Computed values

Compound, Space group, System, Theory, Remark, Result
α-cristobalite SiO2(101) with 4.9 single silanols per nm², -, "gain peak (mostly the antisymmetric Si-O stretch of O bonded to two Si) in the infrared difference spectrum (after less before, reacting groups only, field normal to the surface, 20 cm-1 line width) of the step O-H* + SiMe3Cl → O-SiMe2Cl* + CH4, 1.6 nm² cell", r2SCAN+rVV10, such values missed their lab check in r2SCAN+rVV10; the product may have lower forms, wave number (harmonic) 1119 cm-1
bare β-Si3N4(0001), -, "band of the N-C stretch of CH2 bonded to C and N (mixed with the rock of CH3 bonded to N; rock of CH3 bonded to C; the 2nd highest in wavenumber of 3 such; 2 modes per cell) at the reacting site after the step Hf(NEtMe)4 → Hf(NEtMe)3* + NEtMe*, 1.5 nm² cell", PBEsol, such values missed their lab check in r2SCAN+rVV10; the product may have lower forms, intensity-weighted average harmonic wavenumber 864 cm-1
"hydroxylated α-Al2O3(0001), with 15.3 bridging OH per nm²", -, "band of the C-H stretch of CH bonded to two C (the lower in wavenumber of 2 such; 2 modes per cell) at the reacting site after the step O-H* + Hf(MeCp)2Me(OMe) → O-Hf(MeCp)2(OMe)* + CH4, 1.4 nm² cell", r2SCAN+rVV10, such values missed their lab check in r2SCAN+rVV10; the product may have lower forms, intensity-weighted average harmonic wavenumber 3172 cm-1; 0→1 transition wavenumber (Morse oscillator estimate) 3045 cm-1; ν̃_harm with H replaced by ²H 2345 cm-1
4H-silicon carbide, "P6₃mc, no. 186", "Ga dopant on a Si site next to interstitial C, 4H polytype, charge -1, Cs symmetry, local vibrational mode: the highest of 2, mainly a stretch of C-C", PBEsol at r2SCAN's lattice, -, wave number within the harmonic approximation 1539 cm-1